At the B3LYP-D4/C-PCM level, Ge–O bond cleavage in Ge(OH)₃-OGe(OH)₃ (a cluster model of GeO₂) by HF₂⁻ in aqueous solution (1 additional explicit water molecule(s), etchant 1 mol/L, associative pathway) (remark: this method missed its lab check; with so few waters the barrier may be far off) shows a Gibbs free energy rise ΔG (25 °C, between the two barrier-defining points of ωB97M-V) of 31.2 kJ/mol.
According to B3LYP-D4/C-PCM, F⁻ attack on Si(SiH₃)₃–H (molecular model of silicon) in water with rupture of the Si–H bond (6 additional explicit H₂O, etchant at 1 mol L⁻¹, associative reaction path) (remark: this method missed its lab check) has a Gibbs free energy rise ΔG (25 °C, between the two barrier-defining points of ωB97M-V) of 124.9 kJ/mol.
According to B3LYP-D4/C-PCM, the wet-etch step in which HF in water breaks the Si-Ge bond of the SiGe cluster model SiH₂(GeH₃)-GeH₃ (4 additional explicit H₂O, etchant at 1 mol L⁻¹, associative reaction path) (remark: this method missed its lab check; a structure keeps a stray imaginary mode; ωB97M-V's barriers for Ge and SiGe are far above those from measured etch rates) has a Gibbs free energy rise ΔG (25 °C, between the two barrier-defining points of ωB97M-V) of 110.7 kJ/mol.
At the B3LYP-D4/C-PCM level, Ge–Ge bond cleavage by water in the Ge cluster model Ge(GeH₃)(OH)₂-GeH₃ in the aqueous phase (model with 4 extra explicit waters, reacting associatively in pure water) (remark: this method missed its lab check; ωB97M-V's barriers for Ge and SiGe are far above those from measured etch rates) shows a Gibbs free energy rise ΔG (25 °C, between the two barrier-defining points of ωB97M-V) of 137.4 kJ/mol.
At the B3LYP-D4/C-PCM level, the aqueous cleavage of the Si-O bond of SiF-O at a bridgehead of the cage Si(OSiH2O)3SiH (a cluster model of SiO2) by HF2⁻ (3 additional explicit H₂O, etchant at 1 mol L⁻¹, associative reaction path) (remark: this method missed its lab check) shows a Gibbs free energy rise ΔG (25 °C, between the two barrier-defining points of ωB97M-V) of 53.8 kJ/mol.
According to B3LYP-D4/C-PCM, the cleavage of the Si(OH)₂-O Si-O bond in ring Si(OH)₂O(SiH₂O)₂ (strained-SiO₂ cluster model) by H₃PO₄ in the presence of H₃O⁺, in water (with 3 extra water molecules treated explicitly, 1 mol L⁻¹ preassembled etchant, via an associative pathway) (remark: this method missed its lab check) has a Gibbs free energy rise ΔG (25 °C, between the two barrier-defining points of ωB97M-V) of 58.3 kJ/mol.
At the B3LYP-D4/C-PCM level, H₂O₂-mediated Ge–O bond scission in the GeO model cluster Ge(OH)-OGeOH in water without cleavage of the etchant's O–O bond (3 additional explicit H₂O, etchant at 1 mol L⁻¹, associative reaction path) (remark: this method missed its lab check) shows a Gibbs free energy rise ΔG (25 °C, between the two barrier-defining points of ωB97M-V) of 35.7 kJ/mol.
At the B3LYP-D4/C-PCM level, Si-N bond breaking at SiF₂-NH of the SiF₂NH(SiH₂NH)₂ ring, a model cluster for silicon nitride, by HF in the presence of H₃O⁺ in water (with 3 extra water molecules treated explicitly, 1 mol L⁻¹ preassembled etchant, via an associative pathway) (remark: this method missed its lab check; ωB97M-V's Si-N barriers are far below those from measured etch rates) shows a Gibbs free energy rise ΔG (25 °C, between the two barrier-defining points of ωB97M-V) of 30.4 kJ/mol.
At the B3LYP-D4/C-PCM level, the aqueous cleavage of the Ge-H bond of GeH2(SiH3)-H (a cluster model of SiGe) by water (helped by NH3) (3 further explicit waters, etchant at 1 mol/L, direct path with no adduct) (remark: this method missed its lab check; ωB97M-V's barriers for Ge and SiGe are far above those from measured etch rates) shows a Gibbs free energy rise ΔG (25 °C, between the two barrier-defining points of ωB97M-V) of 150.3 kJ/mol.
At the B3LYP-D4/C-PCM level, HO₂⁻-mediated Si–H bond oxidation of the Si model cluster SiH(SiH₃)₂–H in water (with 4 extra water molecules treated explicitly, 1 mol L⁻¹ etchant, oxidation via a multistep mechanism) (remark: this method missed its lab check) shows a Gibbs free energy rise ΔG (25 °C, between the two barrier-defining points of ωB97M-V) of 84.3 kJ/mol.
According to B3LYP-D4/C-PCM, the aqueous reaction of water with the Sc₂O₃ model cluster ScCl₂(H₂O)-OSc(OH)₂(H₂O) that breaks the Sc–O bond (model with 3 extra explicit waters, bond hydrolysis in pure water) (remark: this method missed its lab check; the metal has fewer neighbors than in many solids, so may react far more easily than its film; the metal may hold too few waters; ωB97M-V's barriers on metals are below measured ones; forms with a further bridge, which can be much lower, were left out) has a Gibbs free energy rise ΔG (25 °C, between the two barrier-defining points of ωB97M-V) of 52.7 kJ/mol.
According to B3LYP-D4/C-PCM, the aqueous cleavage of the Si-Br bond of Si(SiH3)3-Br (a cluster model of silicon after a halogen's etch) by OH⁻ (no further explicit waters, etchant at 1 mol/L, direct path with no adduct) (remark: this method missed its lab check; rough, as its top isn't a saddle; with so few waters the barrier may be far off) has a Gibbs free energy rise ΔG (25 °C, between the two barrier-defining points of ωB97M-V) of 20.5 kJ/mol.
According to B3LYP-D4/C-PCM, the aqueous cleavage of the Al-O bond of Al(OH)2(H2O)-OSi(OH)3 (a cluster model of a silicate of Al) by OH⁻ (3 further explicit waters, etchant at 1 mol/L, hydrolysis) (remark: this method missed its lab check; the metal has fewer neighbors than in many solids, so may react far more easily than its film; the metal may hold too few waters; ωB97M-V's barriers on metals are below measured ones; forms with a further bridge, which can be much lower, were left out) has a Gibbs free energy rise ΔG (25 °C, between the two barrier-defining points of ωB97M-V) of 61.5 kJ/mol.
According to B3LYP-D4/C-PCM, Si–Si bond cleavage by aqueous OH⁻ at the (111)-like SiH-Si corner site of the H-terminated Si10 cage cluster (3 additional explicit H₂O, etchant at 1 mol L⁻¹, associative reaction path) (remark: this method missed its lab check) has a Gibbs free energy rise ΔG (25 °C, between the two barrier-defining points of ωB97M-V) of 67.5 kJ/mol.
According to B3LYP-D4/C-PCM, Si–O bond cleavage in the borosilicate glass cluster model Si(OH)₃–OB(OH)₃⁻ by aqueous H₂F₃⁻ (3 additional explicit H₂O, etchant at 1 mol L⁻¹, associative reaction path) (remark: this method missed its lab check; continuum solvation is poor at so high a charge) has a Gibbs free energy rise ΔG (25 °C, between the two barrier-defining points of ωB97M-V) of 63.5 kJ/mol.
At the B3LYP-D4/C-PCM level, F⁻-induced Si–O bond scission in the SiO₂ model cluster SiF₃-OSiH₃ in water (4 additional explicit H₂O, etchant at 1 mol L⁻¹, associative reaction path) (remark: this method missed its lab check) shows a Gibbs free energy rise ΔG (25 °C, between the two barrier-defining points of ωB97M-V) of 26.1 kJ/mol.
According to B3LYP-D4/C-PCM, aqueous H₂O₂ with HF oxidizing the Ge-Ge bond of the germanium model cluster Ge(OH)₃-GeH₃ (3 additional explicit water molecules, 1 M preassociated etchant, stepwise oxidation) (remark: this method missed its lab check; B3LYP-D4 and ωB97M-V disagree, so the saddle may be misplaced; ωB97M-V's barriers for Ge and SiGe are far above those from measured etch rates) has a Gibbs free energy rise ΔG (25 °C, between the two barrier-defining points of ωB97M-V) of 88.7 kJ/mol.
According to B3LYP-D4/C-PCM, the hydrolytic cleavage of the Si-O bond in aqueous Si(CH₃)(OH)₂-OH (a cluster representing a low-k OSG dielectric) (model with 3 extra explicit waters, reacting associatively in pure water) (remark: this method missed its lab check) has a Gibbs free energy rise ΔG (25 °C, between the two barrier-defining points of ωB97M-V) of 117.3 kJ/mol.
At the B3LYP-D4/C-PCM level, the aqueous cleavage of the Si-Si bond of SiH(OSiH3)2-SiH3 (a cluster model of silicon's native oxide) by NH2O⁻ (3 further explicit waters, etchant at 1 mol/L, associative path) (remark: this method missed its lab check) shows a Gibbs free energy rise ΔG (25 °C, between the two barrier-defining points of ωB97M-V) of 21.2 kJ/mol.